Simulation summary

When As on Zr's site in Sr2HfZrO6 [P21/c] is calculated with the study of a defect in HSE06 (with r2SCAN's lattice and size correction), the As donor level below the conduction band minimum (HSE06) is 2.13 eV, the E_A − E_VBM of the defect (HSE06) is 3.44 eV and the HSE06 depth of the defect's deepest level from the nearer band edge is 2.13 eV.